formula & system & functional & remark & result \\
\hline
Y-doped wurtzite AlN with Y on 25% of cation sites, confined to alternate (0001) planes & Al36Y12N48 supercell, zero stress & r²SCAN & the same calculation in HSE06 missed its lab check & theoretical band gap E_g (counting any defect levels) 3.07 eV \\
polar orthorhombic (Pca21) ZrO2 with Lu on 6.25% of the cation sites and compensating vacancies on 1.56% of the O sites & (001) film at +2% biaxial strain, one quasi-random Zr30Lu2O63 cell & HSE06 on r²SCAN+rVV10 geometries & not checked against measurements & theoretical band gap E_g (counting any defect levels) 4.84 eV \\
polar orthorhombic (Pca21) Hf0.5Zr0.5O2 with Ce on 6.25% of the cation sites & Hf15Zr15Ce2O64 SQS (one configuration), (111) film strained biaxially by +2%, collective polarization reversal, anions crossing the cation planes, Pbcm-mediated & HSE06 on r²SCAN+rVV10 geometries & - & theoretical band gap E_g (at the transition state) 3.81 eV \\
Y-doped layered hexagonal Al0.75Sc0.25N (16.7% of cation sites, layers held flat) & on a wurtzite-phase (0001) template at +3% epitaxial strain, single quasirandom Al28Sc12Y8N48 supercell & HSE06 on r²SCAN+rVV10 geometries & this method missed its lab check & theoretical band gap E_g (counting any defect levels) 2.42 eV \\
tin-doped HfO2, antipolar orthorhombic phase (Pbca), dopant concentration 18.8% of cation sites & unstressed, disorder represented by a single Hf26Sn6O64 quasirandom cell & GGA-PBEsol & not checked against measurements & theoretical band gap E_g (counting any defect levels) 3.33 eV \\
monoclinic (P21/c) ZrO2 with Y on 6.25% of the cation sites and Ta on 6.25% of the cation sites & clamped to the polar phase's (001) plane at 0% biaxial strain, in its own lowest orientation, one quasi-random Zr28Y2Ta2O64 cell & HSE06 on r²SCAN+rVV10 geometries & not checked against measurements & theoretical band gap E_g (counting any defect levels) 5.18 eV \\
rutile TiO2 & (101) film at -1% biaxial strain, space group P21/c & DD-PBE0 on r²SCAN+rVV10 geometries & not checked against measurements & theoretical band gap E_g 3.00 eV \\
rutile TiO2 with 1 Zr for Ti in 8 formula units & (101) film clamped to the lattice of IrO2, space group P-1 & GGA-PBEsol & not checked against measurements; for one orientation of the dopants & theoretical band gap E_g 1.97 eV \\
cubic zinc-blende GaN with 4.17% of the cations substituted by In & unstressed, disorder represented by a single Ga46In2N48 quasirandom cell & r²SCAN+rVV10 & the same calculation in HSE06 missed its lab check & theoretical band gap E_g (counting any defect levels) 2.03 eV \\
m-phase Hf0.75Zr0.25O2 (P21/c), uncompensated V_O site fraction 4.69% & unstressed, disorder represented by a single Hf24Zr8O61 quasirandom cell & HSE & not checked against measurements & theoretical band gap E_g (counting any defect levels) 1.64 eV \\
polar orthorhombic (Pca21) Hf0.5Zr0.5O2 with Ge on 6.25% of the cation sites & (111) film, -2% biaxial strain, Hf15Zr15Ge2O64 SQS cell, homogeneous polarization switching via the tetragonal phase & HSE06 on r²SCAN+rVV10 geometries & the tetragonal structure is distorted & theoretical band gap E_g (at the transition state) 5.78 eV \\
P42/nmc tetragonal ZrO2, Fe on 12.5% of cation sites, compensating O vacancies on 3.12% of O sites & unstressed, disorder represented by a single Zr28Fe4O62 quasirandom cell & HSE06 on r²SCAN+rVV10 geometries & not checked against measurements; the tetragonal cell is distorted, and is tetragonal only on average & theoretical band gap E_g (counting any defect levels) 3.66 eV \\
one-monolayer-thick SnS nanosheet adopting the SnS structure type & ε_zigzag = -2%, armchair axis fixed, relaxed from a polar configuration & PBEsol with spin-orbit coupling & not checked against measurements & theoretical band gap E_g 1.08 eV \\
rock-salt AlN co-doped with 12.5 at.% Zn and 4.17 at.% Mo (cation basis) & unstressed, disorder represented by a single Al40Zn6Mo2N48 quasirandom cell & HSE06 on r²SCAN+rVV10 geometries & this method missed its lab check & theoretical band gap E_g (counting any defect levels) 1.44 eV \\
rutile TiO2 with 2 Al_Ti and 1 V_O per 16-f.u. cell & most stable configuration found, (110)-oriented film coherently strained on RuO2, Cm symmetry & HSE06 on r²SCAN+rVV10 geometries & not checked against measurements; the rutile cell can't hold a distortion that may lower it; for one orientation of the dopants & theoretical band gap E_g 3.66 eV \\
180° domain wall parallel to (10-10) in SiC (wurtzite, P6_3mc) & zigzag polarity-inversion boundary (IDB*), -2% strain along both axes perpendicular to the polar axis & r²SCAN+rVV10 & not checked against measurements; small changes of the gap are unreliable & theoretical band gap E_g (of a single domain, on the supercell's k-mesh) 2.43 eV; theoretical band gap E_g (with the walls, on the supercell's k-mesh) 2.53 eV; valence band edge relative to the single-domain value -0.03 eV; ΔE_c relative to a single domain 0.07 eV \\
silicon-doped wurtzite GaN (12.5% of the cation sites) with 4.17% compensating cation vacancies & unstressed, disorder represented by a single Ga40Si6N48 quasirandom cell & r²SCAN+rVV10 & the same calculation in HSE06 missed its lab check & theoretical band gap E_g (counting any defect levels) 1.63 eV \\
Pca2_1 ZrO2:(Al,Sc) with 3.12% Al and 3.12% Sc on the cation sublattice and 1.56% charge-compensating V_O on the O sublattice & 0 GPa, one Zr30AlScO63 quasirandom supercell, spatially uniform +P to −P switching, cross-plane oxygen motion through Pbcm & HSE06 on r²SCAN+rVV10 geometries & - & theoretical band gap E_g (at the transition state) 4.99 eV \\
monoclinic HfO2 of space group P21/c doped with Gd (3.12% of cation sites) and Sc (3.12% of cation sites), compensated by vacancies on 1.56% of O sites & unstressed, disorder represented by a single Hf30GdScO63 quasirandom cell & HSE & not checked against measurements; 4f levels left out & theoretical band gap E_g (counting any defect levels) 5.29 eV \\
polar orthorhombic (Pca21) HfO2 with Y on 6.25% of the cation sites, Ti on 3.12% of the cation sites and compensating vacancies on 1.56% of the O sites & stress-free, one quasi-random Hf29Y2TiO63 cell, uniform polarization reversal with the polar and spacer layers swapping roles & HSE06 on r²SCAN+rVV10 geometries & another path to the same state is lower & theoretical band gap E_g (at the transition state) 4.91 eV \\
t-phase Hf0.5Zr0.5O2 (space group P42/nmc) & epitaxially strained to the (001) plane of the polar phase at +1% biaxial strain, in its own lowest-energy orientation, single Hf16Zr16O64 SQS & HSE06 on r²SCAN+rVV10 geometries & not checked against measurements & theoretical band gap E_g 5.98 eV \\
180° (100) wall between ferroelectric domains of Pca21 orthorhombic Zr0.75Hf0.25O2 & with the tetragonal pattern kept and the polar layers shifted by half a cell, cations ordered with one Hf in each 12-atom cell & r²SCAN+rVV10 & not checked against measurements & theoretical band gap E_g (of a single domain, on the supercell's k-mesh) 4.48 eV; theoretical band gap E_g (with the walls, on the supercell's k-mesh) 4.43 eV; valence band edge relative to the single-domain value 0.00 eV; ΔE_c relative to a single domain -0.05 eV \\
FE o-phase ZrO2 (Pca2_1) containing clusters of adjacent substitutional Y atoms (12.5% of cations) and compensating O vacancies (3.12% of O sites) & uniform P → −P switching, O through the cation planes via Pbcm, unstressed Zr28Y4O62 cell & HSE06 on r²SCAN+rVV10 geometries & the polar phase is strongly distorted & theoretical band gap E_g (at the transition state) 4.76 eV \\
TbScO3 with the ilmenite structure & relaxed to zero stress, R-3 symmetry & HSE06 on r²SCAN+rVV10 geometries & not checked against measurements; the ilmenite-type cell's phonons weren't tested; 4f levels left out & theoretical band gap E_g 6.14 eV \\
antipolar Pbca phase of HfO2 with In substituted on 12.5% of the cation sites and 3.12% of the O sites vacant for charge compensation & unstressed, disorder represented by a single Hf28In4O62 quasirandom cell & r²SCAN & not checked against measurements & theoretical band gap E_g (counting any defect levels) 4.04 eV \\
layered hexagonal (held flat) AlN with Gd on 8.33% of the cation sites & clamped to the wurtzite phase's (0001) plane at +2% biaxial strain, one quasi-random Al44Gd4N48 cell & HSE06 on r²SCAN+rVV10 geometries & this method missed its lab check; 4f levels left out & theoretical band gap E_g (counting any defect levels) 3.60 eV \\
polar orthorhombic (Pca21) HfO2 with Pr on 6.25% of the cation sites and compensating vacancies on 1.56% of the O sites & unstressed, disorder represented by a single Hf30Pr2O63 quasirandom cell & HSE & not checked against measurements; 4f levels left out & theoretical band gap E_g (counting any defect levels) 5.01 eV \\
Nd-doped wurtzite AlN with Nd on 16.7% of cation sites & unstressed, disorder represented by a single Al40Nd8N48 quasirandom cell & HSE & this method missed its lab check; 4f levels left out & theoretical band gap E_g (counting any defect levels) 4.09 eV \\
monoclinic Hf0.5Zr0.5O2, space group P21/c, doped with cobalt (9.38% of cation sites) and containing 4.69% compensating oxygen vacancies & unstressed, disorder represented by a single Zr15Hf14Co3O61 quasirandom cell & HSE & not checked against measurements & theoretical band gap E_g (counting any defect levels) 4.28 eV \\
germanium-doped monoclinic ZrO2, S.G. P21/c, 3.12% cation-site doping, 3.12% of O sites vacant and uncompensated & unstressed, disorder represented by a single Zr31GeO62 quasirandom cell & r²SCAN+rVV10 & not checked against measurements & theoretical band gap E_g (counting any defect levels) 1.52 eV \\
perovskite-type SrTiO3 in which hafnium replaces 1 of the titanium atoms in 4 formula units & (111) epilayer with +2% biaxial strain, sp. gr. P1 & DD-PBE0 on r²SCAN+rVV10 geometries & not checked against measurements; for one orientation of the dopants & theoretical band gap E_g 4.14 eV \\
silicon-doped HfO2, antipolar orthorhombic phase (Pbca), dopant concentration 6.25% of cation sites & epitaxially strained to the (001) plane of the polar phase at 0% biaxial strain, in its own lowest-energy orientation, single Hf30Si2O64 SQS & r²SCAN & not checked against measurements & theoretical band gap E_g (counting any defect levels) 4.34 eV \\